Calculated properties

compound & space group & functional & result \\
\hline
C8H14CuN4O6 & P21 & r²SCAN+rVV10 & electric field gradient Vzz at Cu -8.99 ×10²¹ V/m²; electric field gradient asymmetry η at the copper nucleus 0.55; magnitude of e²qQ/h at the Cu site 47.8 MHz; highest pure quadrupole resonance frequency of copper 25.1 MHz \\
CuPtSr2P2 & #187 & r2SCAN & Fermi-level DOS including spin-orbit effects 0.28 per eV per atom \\
LiS2 & #14 & r2SCAN & formation enthalpy -0.72 eV per atom \\
AuCoCa2N & #123 & r2SCAN & Drude plasma frequency 3.69 eV; root mean square (RMS) electron velocity on the Fermi surface 4.99 ×10⁵ m/s; ρ0 × λ 19.1 ×10⁻¹⁶ Ω m²; minimum plasma frequency 3.45 eV; maximum plasma frequency 4.13 eV; product of resistivity and electron mean free path along the most favourable axis 19.0 ×10⁻¹⁶ Ω m² \\
Rh2BaF12 & #2 & r²SCAN+rVV10 & elastic stiffness constant C11 60.7 GPa; elastic stiffness constant C12 17.5 GPa; elastic stiffness constant C13 18.2 GPa; elastic stiffness constant C22 50.0 GPa; elastic stiffness constant C23 16.9 GPa; elastic stiffness constant C33 46.9 GPa \\
ZnMg3Y4 & #123 & r2SCAN & interband imaginary permittivity ε″ at 0.5 eV 50; interband imaginary permittivity ε″ at 0.75 eV 25; interband imaginary permittivity ε″ at 1 eV 21; interband imaginary permittivity ε″ at 1.25 eV 22; interband imaginary permittivity ε″ at 1.5 eV 22; interband imaginary permittivity ε″ at 2 eV 16 \\
Sc2Pt2Sn & P4/mbm & r2SCAN & formation enthalpy -1.16 eV per atom \\
Sn2SrF11 & #65 & r2SCAN & spin splitting between the valence band edges 0.00 eV; spin splitting between the conduction band edges 3.09 eV \\